DFT results

1T-TiTe2 (space group #164) by r²SCAN+D4 → crystallographic density D_x 6.06 g/cc, density of states at the Fermi energy 0.41 per eV per atom [measured: density = 6.24 g/cm³]